DFT results

Q: What does r2SCAN+rVV10 give for the reaction MoO2Cl2 → MoO2Cl* + Cl* at a full inhibitor layer of butanal (bound by butanal → C4H7O* + ½ H2; 4.0 per nm²), less one molecule per cell, on clean W(110) (1.48 nm² cell) (remark: an unconfirmed saddle)?
A: The Bader net atomic charge of the reacting W at the saddle point is 0.08 e, the Bader net atomic charge of the reacting Mo at the saddle point is 1.47 e and the Bader net atomic charge of the reacting Cl at the saddle point is -0.61 e.